With HSE06, we obtain for MgCdZnO3 (C2/m) a calculated largest E_g near the Fermi energy of 2.258 eV and a calculated energy gap between occupied and unoccupied states of 2.258 eV.